Q: What does HSE06 give for a (010) slab of Ag2HgSiSeTe3 in Cm (4.4 Å film)?
A: The surface energy γ is 0.22 J/m2.

Q: What does HSE06 give for a neutral vacant silver site (Va_Ag) (11-fold site) in TiAg2Cu3Al4 in Cm (30-atom cell, from the pure elements) (remark: doubtful: it includes the strain energy of another functional's geometry)?
A: The ΔEf is 0.43 eV.

Q: What does HSE06 give for germanium substituting for aluminum (Ge_Al) in Rh2PtAl in I-4m2 (1 in 8)?
A: The N(E) within ~0.4 eV of EF is 0.742 states/eV per atom.

Task: estimate the HSE06 result for Nb6AlGa in Pm-3.
Answer: calculated electronic band gap 0.00 eV